crystal; space group; functional; density of states within about 0.2 eV of the Fermi level [states/eV per atom]
Mo2Rh3; P-3m1; vdW-DF-C09; 1.345